compound & system & theory & result \\
\hline
second transition state for cleavage of the Si-N bond in the silicon nitride cluster model Si(NH$_2$)F$_2$-NHSiH$_3$ by aqueous OH⁻ & 3 further explicit waters, etchant at 1 mol/L, associative path; at this point: H transfer & ωB97M-V/SMD//B3LYP-D4 & Wiberg index of the scissile Si–N bond to the leaving group 0.49; charge of the central Si in Knizia's intrinsic atomic orbital scheme 1.88 e; IAO charge q(N) of the leaving atom -1.04 e \\
fourth transition state in the aqueous cleavage of the Si-N bond of Si(NH2)2(OH)-NHSiH3 (a cluster model of silicon nitride) by HF2⁻ with NH4⁺ & 3 further explicit waters, etchant at 1 mol/L, its parts already together, associative path; at this point: H transfer & ωB97M-V/SMD//B3LYP-D4 & Wiberg index of the scissile Si–N bond to the leaving group 0.52; charge of the central Si in Knizia's intrinsic atomic orbital scheme 1.84 e; IAO charge q(N) of the leaving atom -1.02 e \\
third transition state in the aqueous cleavage of the Si-N bond of Si(OH)3-N(SiH3)2 (a cluster model of silicon nitride) by F⁻ & 3 further explicit waters, etchant at 1 mol/L, associative path; at this point: Si-N breaks and H transfer & ωB97M-V/SMD//B3LYP-D4 & Wiberg index of the scissile Si–N bond to the leaving group 0.23; charge of the central Si in Knizia's intrinsic atomic orbital scheme 1.92 e; IAO charge q(N) of the leaving atom -1.13 e \\
aqueous Si(OPO(OH)2)(OH)2-NHSiH3 & before any attack on the bond shown by the dash & ωB97M-V/SMD//B3LYP-D4 & Wiberg index of the scissile Si–N bond to the leaving group 0.82; charge of the central Si in Knizia's intrinsic atomic orbital scheme 1.92 e; IAO charge q(N) of the leaving atom -1.21 e; highest occupied MO energy -10.214 eV; orbital energy of the possibly diffuse LUMO 0.597 eV \\
third transition state in the aqueous cleavage of the Si-N bond of Si(NH2)3-NHSiH3 (a cluster model of silicon nitride) by two HF & 3 further explicit waters, etchant at 1 mol/L, its parts already together, associative path; at this point: Si-F forms & ωB97M-V/SMD//B3LYP-D4 & Wiberg index of the scissile Si–N bond to the leaving group 0.71; charge of the central Si in Knizia's intrinsic atomic orbital scheme 1.78 e; IAO charge q(N) of the leaving atom -1.20 e; Si-F Wiberg bond order (forming bond) 0.15 \\
second transition state for cleavage of the Si-N bond in the silicon nitride cluster model Si(NH$_2$)$_3$-NHSiF$_3$ by aqueous HF$_2$⁻ & 3 further explicit waters, etchant at 1 mol/L, associative path; at this point: 2 H transfers & ωB97M-V/SMD//B3LYP-D4 & Wiberg index of the scissile Si–N bond to the leaving group 0.55; charge of the central Si in Knizia's intrinsic atomic orbital scheme 1.76 e; IAO charge q(N) of the leaving atom -1.23 e \\
third intermediate in the aqueous cleavage of the Si-N bond of SiF3-N(SiH3)2 (a cluster model of silicon nitride) by F⁻ with NH4⁺ & 3 further explicit waters, etchant at 1 mol/L, its parts already together, associative path; at this point: adduct & ωB97M-V/SMD//B3LYP-D4 & Wiberg index of the scissile Si–N bond to the leaving group 0.40; charge of the central Si in Knizia's intrinsic atomic orbital scheme 1.97 e; IAO charge q(N) of the leaving atom -1.09 e; Si-O Wiberg bond order (new bond) 0.44 \\
the first intermediate in the aqueous cleavage of the Si-N bond of Si(NH2)3-NHSiH3 (a cluster model of silicon nitride) by NH2OH (by its O) & 3 further explicit waters, etchant at 1 mol/L, associative path; at this point: adduct & ωB97M-V/SMD//B3LYP-D4 & Wiberg index of the scissile Si–N bond to the leaving group 0.75; charge of the central Si in Knizia's intrinsic atomic orbital scheme 1.72 e; IAO charge q(N) of the leaving atom -1.18 e; Si-O Wiberg bond order (new bond) 0.55 \\
fifth transition state in the aqueous cleavage of the Si-N bond of Si(NH2)2(OH)-NHSiH3 (a cluster model of silicon nitride) by acid hydrolysis with H3O⁺ & 3 further explicit waters, etchant at 1 mol/L, associative path; at this point: Si-N breaks & ωB97M-V/SMD//B3LYP-D4 & Wiberg index of the scissile Si–N bond to the leaving group 0.15; charge of the central Si in Knizia's intrinsic atomic orbital scheme 1.82 e; IAO charge q(N) of the leaving atom -0.99 e \\
the first transition state in the aqueous cleavage of the Si-N bond of Si(NH2)2F-NHSiH3 (a cluster model of silicon nitride) by F⁻ & 4 further explicit waters, etchant at 1 mol/L, associative path; at this point: Si-O forms and H transfer & ωB97M-V/SMD//B3LYP-D4 & Wiberg index of the scissile Si–N bond to the leaving group 0.72; charge of the central Si in Knizia's intrinsic atomic orbital scheme 1.82 e; IAO charge q(N) of the leaving atom -1.19 e; Si-O Wiberg bond order (forming bond) 0.15 \\
the first intermediate in the aqueous cleavage of the Si-N bond of Si(NH2)3-NHSi(CH3)3 (a cluster model of SiCN) by water & 3 further explicit waters, in pure water, associative path; at this point: adduct & ωB97M-V/SMD//B3LYP-D4 & Wiberg index of the scissile Si–N bond to the leaving group 0.76; charge of the central Si in Knizia's intrinsic atomic orbital scheme 1.71 e; IAO charge q(N) of the leaving atom -1.16 e; Si-O Wiberg bond order (new bond) 0.57 \\
the second intermediate in the aqueous cleavage of the Si-N bond of SiF3-NHSi(OH)3 (a cluster model of silicon nitride) by HF2⁻ & 3 further explicit waters, etchant at 1 mol/L, associative path; at this point: adduct & ωB97M-V/SMD//B3LYP-D4 & Wiberg index of the scissile Si–N bond to the leaving group 0.48; charge of the central Si in Knizia's intrinsic atomic orbital scheme 2.06 e; IAO charge q(N) of the leaving atom -0.99 e \\